Calculations on an interstitial H2 molecule in amorphous Ga-Zn oxide (Ga:Zn = 2:1) (mean over sites beside voids) with DD-PBE0 (remark: a learned potential made the glass; not checked against measurements) yield a lowest single-jump migration energy Em of H2 (charge 0) of 0.78 eV and a lowest reaction barrier for forming a metal–hydrogen bond and a hydroxyl from H2 in a single step at charge 0 of 0.84 eV.

With PBE0-D3(BJ)//ωB97X-D3(BJ), we obtain for the gas-phase dissociative electron attachment e⁻ + TaCpCl4 → TaCl4 + Cp⁻ (remark: not checked against measurements) a thermochemical threshold at 0 K of 1.17 eV.

With GGA-PBEsol, we obtain for a single molybdenum adatom on molybdenum (110) with silver on a quarter of the top-layer lattice sites (remark: not checked against measurements; the added element's arrangement is assumed) a hopping barrier along the easiest diffusion direction of 1.789 eV and a surface exchange barrier of 1.535 eV.

Calculations on the W adatom on the bcc W(110) surface (in a larger cell of 126 sites, ideal cut) with GGA-PBEsol (remark: not checked against measurements) yield a formation energy with respect to the bulk of 1.49 eV.

With optB88-vdW//rev-vdW-DF2, we obtain for the reaction Zn(Me-amd)* → Zn* + Me-amd* on Ni(111) (Me-amd: N,N'-dimethylacetamidinate) (remark: the same calculation in rev-vdW-DF2 missed its lab check) a barrier height from the adsorbed reactant to the transition state of 0.23 eV.

Calculations on polar orthorhombic Hf0.5Zr0.5O2 (space group 29) with cation-site Al at 18.8% and compensating O vacancies on 4.69% of the O sublattice (stress-free, one quasi-random Hf13Zr13Al6O61 cell) with r2SCAN+rVV10 yield a mean Born effective charge on Al atoms of 3.21 e, a mean Born effective charge on Hf atoms of 5.07 e, a mean Born effective charge on Zr atoms of 5.20 e and a mean Born effective charge on O atoms of -2.50 e.

With scalar-relativistic r2SCAN, we obtain for an isolated pair of neutral Ne and Cu atoms (lowest electronic state found) an ε_HOMO(R = 1 Å) of -2.66 eV, an ε_HOMO(R = 1.1 Å) of -3.10 eV, an ε_HOMO(R = 1.2 Å) of -3.44 eV, an ε_HOMO(R = 1.3 Å) of -3.70 eV, an ε_HOMO(R = 1.4 Å) of -3.91 eV and an ε_HOMO(R = 1.5 Å) of -4.08 eV.

With LAK on r2SCAN geometries, we obtain for an In atom (bonded to 4 O at 1.99 to 2.09 Å) in amorphous multicomponent oxide with In, Ga and Zn cations in a mole ratio of 2:1:1 (defect-free, quenched sample 5) (remark: such values missed their lab check, which had only other elements; a learned potential made the glass) a QCC C_Q for In-115 of -203 MHz.